{"compound": "Si(100)-(2×1):H with one H per dimer atom", "system": "etch step (*Si)2(*SiH)Si• + PF5(g) → (*Si)2(*SiH)SiF + PF4(g) (the dangling bond taking F from PF5), 1.18 nm² surface cell", "method": "r2SCAN+rVV10", "remark": "other bonds change too", "Δμ_⊥ per cell (initial surface → TS, outward positive) [e Å]": -0.48, "q_Hirshfeld(reacting Si, TS) [e]": 0.09, "q_Hirshfeld(reacting P, TS) [e]": 0.45, "q_Hirshfeld(reacting F, TS) [e]": -0.15}
{"compound": "Ge(100)-(2×1), with one H on each dimer atom", "system": "etch step (*Ge)2(*GeH)Ge(OH) + HF(g) → (*Ge)2GeF(OH) + *GeH2 (HF breaking the Ge-Ge dimer bond), 1.28 nm² cell", "method": "r2SCAN+rVV10", "Δμ_⊥ per cell (initial surface → TS, outward positive) [e Å]": -0.09, "q_Hirshfeld(reacting F, TS) [e]": -0.16, "q_Hirshfeld(reacting H, TS) [e]": 0.08, "change in the slab's outward dipole per simulation cell from the unreacted surface to the products before desorption [e Å]": -0.08}